gaseous OsCl3 (name: osmium trichloride) was studied in ωB97X-D3(BJ), where its harmonic wavenumber (mode 1 of 6 in ascending order) equals 52 cm-1, its harmonic wavenumber (mode 2 of 6 in ascending order) equals 97 cm-1, its harmonic wavenumber (mode 3 of 6 in ascending order) equals 101 cm-1, its harmonic wavenumber (mode 4 of 6 in ascending order) equals 406 cm-1, its harmonic wavenumber (mode 5 of 6 in ascending order) equals 415 cm-1 and its harmonic wavenumber (mode 6 of 6 in ascending order) equals 442 cm-1.

A Ga atom (neighbours O at 1.84, 1.89, 1.95 and 1.97 Å; H at 1.64 Å; nearest metal Ga at 2.94 Å; 1.64 Å from the defect) at interstitial H (charge -1; as H on metal; nearest metals Ga at 1.6 Å, In at 1.8 Å, Ga at 3.3 Å, In at 3.3 Å and In at 3.5 Å) in non-crystalline In-Ga oxide of metal composition In:Ga = 1:1 was studied in HSE06 on r2SCAN geometries (remark: such values missed their lab check; a learned potential made the glass; usually not the lowest form at this charge; includes a lasting rearrangement of the glass), where its quadrupole coupling C_Q of ⁷¹Ga equals 24.5 MHz and its field-gradient asymmetry η equals 0.41.